Computed values

With r²SCAN+rVV10, we obtain for RuAl(110) on SiC(110) (zinc blende structure) a spacing of 1.85 Å.
Calculations on Ir(111) on top of rutile-type TiO₂(110) with r²SCAN+rVV10 yield a spacing of 1.96 Å.